Calculated properties

* H atom transfer from adsorbed SiHCH2CHCH2 to the Si-terminated CoSi2(111) surface, leaving SiCH2CHCH2*: r2SCAN+rVV10//rev-vdW-DF2 (remark: the same calculation in rev-vdW-DF2 missed its lab check) transition-state energy relative to the adsorbed reactant 1.01 eV
* the gas-phase silylation Co(tmeda)Cl2 + SiH4 → Co(tmeda)(SiH3)Cl + HCl, tmeda: tetramethylethylenediamine: ωB97M-V//ωB97X-D3(BJ) (remark: not checked against measurements) Δ‡H at 298 K (quartet path, vs. separated reactants) 159.7 kJ mol⁻¹
* gas-phase reaction Sn(dmae)2 → Sn(dmae) + dmae, dmae: 2-dimethylaminoethoxo: r2SCAN-D4//PBE0-D3(BJ) (remark: not checked against measurements) BDE at 298 K 353.8 kJ mol⁻¹
* In at the Σ5 (210)[001] symmetric tilt grain boundary in fcc Cu, one solute atom per 0.86 nm²: r²SCAN (remark: only its sign was checked against measurements) free-surface minus interface segregation energy per solute atom (Rice-Wang, negative = embrittling), with the most stable site on either fracture surface -0.50 eV, ΔW_sep per unit area with the solute on its preferred fracture surface, at the most stable site -0.09 J/m^2
* bare TiC(100) surface, recoil ejection of C from the surface, C knocked outward at 0° to the surface normal, no atom higher, 5 C-Ti bonds to the substrate, 0.75 nm² supercell at 0 K: r2SCAN molecular dynamics (remark: not checked against measurements) residual outward Ek of escaped C (est., E_recoil = 9.722 eV) 0.36 eV, residual outward Ek of escaped C (est., E_recoil = 12.91 eV) 3.62 eV
* SiF4 on Si-terminated C54-TiSi2(111): detailed balance with unit sticking on r2SCAN+rVV10//rev-vdW-DF2 (remark: the same calculation in rev-vdW-DF2 missed its lab check on binding energies) log₁₀ of the desorption rate coefficient in s⁻¹ at 200 °C 12.9, log₁₀ of the desorption rate coefficient in s⁻¹ at 300 °C 13.1, log₁₀ of the desorption rate coefficient in s⁻¹ at 400 °C 13.2
* the reaction Al(CH3)3F* + MoOF3* → Al(CH3)2F* + MoO(CH3)F3* on Mo(110): RPBE//rev-vdW-DF2 (remark: a lower minimum lies just before the saddle; only an estimate, as no saddle converged; further bonds break past the saddle) activation energy Ea (reference: reactants adsorbed separately) 0.99 eV
* a-Al2O3 with a surface OH coverage of 7.2 per nm², reaction [C6H6N]* + AlMe2(OiPr) → Me* + [C6H6N]AlMe(OiPr) (AlMe2(OiPr) = isopropoxodimethylaluminium) at a full inhibitor layer of aniline (bound by aniline + OH* → C6H6N* + H2O; 4.5 per nm²), supercell area of 1.11 nm²: HSE06-D3(BJ)//r2SCAN+rVV10 (remark: not checked against measurements; one patch of a glass that a learned potential made; the slab has a lower form) E(adsorbed products) − E(separated reactants) -0.28 eV, energy of the separated products relative to the separated reactants 0.62 eV
* amorphous indium gallium zinc oxide with an atomic ratio of In:Ga:Zn = 3:1:2, In atom (with a share of the trapped electrons; neighbours O at 2.07, 2.22 and 2.39 Å; nearest metal Zn at 2.75 Å; 1.7 Å from the defect) at an O vacancy (charge 0; the missing O was bonded to 1 In, 2 Ga and 1 Zn; nearest metals In at 1.7 Å, Ga at 2.0 Å, Zn at 2.1 Å, Ga at 2.2 Å and In at 3.7 Å): r²SCAN (remark: a learned potential made the glass; it may ionize in a larger cell) excess s-electron population in the atomic sphere over that of the same atom in the absence of the defect 0.23
* pristine Co(0001), reaction Zr(NMe2)4 → Zr(NMe2)3* + NMe2* (Zr(NMe2)4 = tetrakis(dimethylamido)zirconium), supercell area 0.84 nm², p_gas = 10 Pa: transition-state theory on optB88-vdW//r2SCAN+rVV10 (remark: r2SCAN+rVV10 missed its lab check on sticking probabilities; crowded by its periodic images; the product can fall back, so it assumes a further step that takes 1 s) log10(net TOF / s⁻¹) at 150 °C, without competing reactions -2.8, log10(net TOF / s⁻¹) at 250 °C, without competing reactions -2.2, log10(net TOF / s⁻¹) at 350 °C, without competing reactions -1.8, log10(net TOF / s⁻¹) at 450 °C, without competing reactions -2.9
* Pca2₁ HfO2 with Sc on 12.5% and Ta on 12.5% of the cation sites, zero stress, single Hf24Sc4Ta4O64 SQS, single domain, axis 1 ∥ long axis, axis 3 ∥ P (fluorite reference): r2SCAN+rVV10 (remark: not checked against measurements) elastic stiffness C44 95 GPa, elastic stiffness C55 95 GPa, elastic stiffness C66 137 GPa
* Si in #227, constant hydrostatic P = 8 GPa, tension ∥ [111], other σij relaxed, σ and ε referenced to the state under P alone: r²SCAN true tensile stress at 1% strain 2.14 GPa, true tensile stress at 2.5% strain 5.29 GPa, true tensile stress at 5% strain 10.4 GPa, true tensile stress at 7.5% strain 15.3 GPa, true tensile stress at 10% strain 19.7 GPa, true tensile stress at 12.5% strain 23.6 GPa
* single gas-phase pair of neutral H and Ni atoms, lowest state found, E(AB) − E(A) − E(B): scalar-relativistic ωB97M-V (remark: not checked against measurements) interaction energy ΔE_int at 1.2 Å -2.188 eV
* w-ZnO:Mg with Mg at 66.7% of cation sites, (0001) film, εxx = εyy = +1%, single SQS cell (Mg32Zn16O48): r2SCAN+rVV10 (remark: not checked against measurements) static relative permittivity εr normal to c at constant strain 6.24, clamped static relative permittivity along the c axis 7.76
* pristine W(110), reaction [C4H10O3P]H* + HfCp(NMe2)3 → [C4H10O3P]Hf(C5H5)(NMe2)2* + HNMe2 (HfCp(NMe2)3 = (cyclopentadienyl)tris(dimethylamido)hafnium) at a full inhibitor layer of butylphosphonic acid (bound by BuPO3H2 → PC4H10O3* + ½ H2; 5.4 per nm²), less one molecule per cell,, supercell area of 1.48 nm²: optB88-vdW//r2SCAN+rVV10 (remark: not checked against measurements; a higher saddle may lie on the way; an unconfirmed saddle; the reference layer relaxed to a lower form) transition-state energy relative to the separated reactants 0.62 eV, reaction barrier from the adsorbed state 1.42 eV
* aqueous speciation reaction [Si(OH)4] + C6H8O7 = [Si(C6H6O7)(OH)2(H2O)] + H2O, ligand, in any protonation state: citrate: ωB97M-V/SMD//B3LYP-D4 with 12 explicit outer waters plus a DLPNO-CCSD(T) correction found without them (remark: not checked against measurements, and ωB97M-V/SMD's mean absolute error on binding constants is 1.8 log units) log K at 25 °C 0.0
* Si1 Ta2 in #140, Ta monovacancy: GGA-PBEsol (remark: the same calculation in r2SCAN missed its lab check on diffusion in compounds) activation energy for migration within the ab plane 2.98 eV, basal-plane diffusion activation energy Q, E_f + Em, stoichiometric composition at 300 °C 5.79 eV, Em along c 2.98 eV, activation energy for diffusion along c (formation + migration), stoichiometric crystal at 300 °C 5.79 eV
* slab of Si0.5Ge0.5(100)-(2×1) with each dimer atom capped by a single H and HCl subsequently added at an areal density of 4.9 nm⁻², recoil ejection of Cl from the surface, PKA: outermost Cl with 1 Cl–Si bond to the surface, direction: outward normal, cell: 1.22 nm², temperature: 0 K: PBEsol on r2SCAN geometries (remark: not checked against measurements) ΔE for removal of neutral Cl to infinity (all atoms frozen) 4.70 eV
* opening of the adsorbed cyclo[CCCCHCHCH] ring into CCHCHCHCC* on Al-terminated Al3Ti(110): r2SCAN+rVV10//rev-vdW-DF2 (remark: not checked against measurements) reaction energy relative to isolated adsorbed species, without coadsorbate interactions 0.66 eV
* Ca/Hf co-substituted wurtzite AlN with cation-site fractions of 16.7% Ca and 16.7% Hf, (0001) film, εxx = εyy = +1%, single SQS cell (Al32Ca8Hf8N48): LDA (remark: the same calculation in r2SCAN+rVV10 missed its lab check) ion-clamped dielectric constant perpendicular to c 5.38, optical dielectric constant along the c-axis 5.61
* B1 ZrN: RPBE (remark: not checked against measurements; the phonons aren't converged) ρ₀λ figure of merit in the constant-mean-free-path approximation 6.78 ×10⁻¹⁶ Ω m²
* Ru in #194, unsupported nanowire of diameter 1.51 nm with its axis along [2-1-10], made, 36 atoms in one repeat length: PBEsol on rescaled r2SCAN geometries (remark: not checked against measurements) energy per atom relative to the bulk crystal at 0 K 0.768 eV atom⁻¹, excess energy per unit nominal surface area at 0 K 3.48 J/m^2
* the gas-phase dissociation GaF3(CO) → GaF3 + CO: PBE0-D3(BJ)//ωB97X-D3(BJ) (remark: not checked against measurements) BDE at 0 K 0.52 eV
* amorphous indium gallium zinc oxide with an atomic ratio of In:Ga:Zn = 2:1:2, O atom (neighbours Zn at 1.90 Å (which has 5 O), Zn at 1.92 Å (4 O), In at 2.06 Å (5 O)), pristine, quenched model 4, 1 eV broadening, energies calibrated against the measured ZnO peak: r2SCAN with half a core hole (remark: such values missed their lab check; a learned potential made the glass) photon energy at which the O K-edge absorption cross section first reaches 0.25 Mb 531.36 eV, normalized first moment of the O K-edge XAS spectrum over 528–548 eV 538.46 eV, oxygen K-edge absorption peak energy (1st of 2 peaks) 537.2 eV, photon energy of O K-edge absorption peak 2 of 2 541.8 eV
* amorphous In-Zn mixed oxide with a molar In-to-Zn ratio of 2:1, O atom (bonded to 3 In and 1 Zn; 2.75 Å from the defect) at an O vacancy holding one H (charge -1; as H on metal; the missing O was bonded to 3 In and 1 Zn; nearest metals Zn at 1.8 Å, In at 1.8 Å, In at 2.2 Å, Zn at 2.9 Å and In at 3.2 Å): r²SCAN (remark: such values missed their lab check; a learned potential made the glass; it may ionize in a larger cell; metals trap two of the electrons, and in HSE06 such forms are almost never as stable as charge +1) ¹⁷O QCC (C_Q) -1.83 MHz, electric field gradient asymmetry parameter 0.71
* bare amorphous InGaZnO4, F atom (bonded to B; one of 2 alike) of intact adsorbed BF3, coverage 0.86 per nm²: HSE06 ΔSCF on r2SCAN+rVV10 geometries (remark: not checked against measurements; one small patch, and a learned potential made the glass) F 1s binding energy shift relative to F bonded to B in gas-phase BF3 -3.08 eV
* silylation channel of the gas-phase NbCl5 + SiH4 reaction leading to Nb(SiH3)Cl4 + HCl: transition-state theory with Eckart tunneling on r2SCAN-D4//ωB97X-D3(BJ) (remark: not checked against measurements) log10 k at 100 °C (high-pressure limit, k in cm³ molecule⁻¹ s⁻¹) -29.6, log10 k at 200 °C (high-pressure limit, k in cm³ molecule⁻¹ s⁻¹) -26.0, log10 k at 300 °C (high-pressure limit, k in cm³ molecule⁻¹ s⁻¹) -23.6, log10 k at 400 °C (high-pressure limit, k in cm³ molecule⁻¹ s⁻¹) -21.9
* a-SiO2 with a surface OH coverage of 4.1 per nm², reaction Ru(PhEt)(Et-chd) → Ru(PhEt)* + Et-chd (Ru(PhEt)(Et-chd) = (1-ethyl-1,4-cyclohexadiene)(ethylbenzene)ruthenium) at a full inhibitor layer of acetic acid (bound by AcOH + OH* → C2H3O2* + H2O; 3.4 per nm²), less one molecule per cell,, supercell area of 1.45 nm²: r2SCAN+rVV10 (remark: not checked against measurements; one patch of a glass that a learned potential made; the separated products may be too high; the slab has a lower form) energy of the separated products relative to the separated reactants 1.06 eV
* fluorine-terminated m-HfO2(-111) with a F surface density of 18.3 nm⁻², reaction Hf* + 4 F* + Hdmae(g) → Hf vacancy + HfF3(dmae)(g) + HF(g) (dmae = 2-dimethylaminoethoxide) at a top Hf atom (originally bonded to already come out onto the surface, 6.3 Å from its site, and has 6 F), rebuilt surface, 1.31 nm² simulation cell: HSE06-D3(BJ)//r2SCAN+rVV10 (remark: r2SCAN+rVV10 missed its lab check on which materials etch; the surface has many rebuilt forms, and lower ones may exist; the surface is metastable, as it has a lower form) net reaction energy per atom removed 2.35 eV
* gaseous Fe(dmae)2, dmae: 2-dimethylaminoethoxo: PBE0-D3(BJ) (remark: a ground state's spin is unsure) molecular dipole moment 3.26 D, energy of the highest occupied molecular orbital -5.03 eV, calculated ε_LUMO − ε_HOMO 4.71 eV, E_ZPVE 758.5 kJ mol⁻¹, standard molar entropy S°_m(298 K) 536 J/(mol K), calculated harmonic wavenumber of the strongest IR absorption band 1154 cm⁻¹
* cubic GaAs, Ga monovacancy, M_tot = 1 μ_B at q = -2, M_tot = 0 μ_B at q = -3: HSE (remark: from an extrapolated curve; such barriers missed their lab check, and real ones can be far lower) Marcus electron-capture barrier, q = -2 0.23 eV, Eb,p (classical, CC diagram, q = -3 before capture) 0.67 eV, Marcus hole-capture barrier, q = -3 0.34 eV
* the reaction CH3N(C)CH2C(CH2)O* → CH3N(C)CH2C(CH)O* + H* on Ni(111): optB88-vdW//rev-vdW-DF2 (remark: the same calculation in rev-vdW-DF2 missed its lab check) transition-state energy relative to the adsorbed reactant 0.67 eV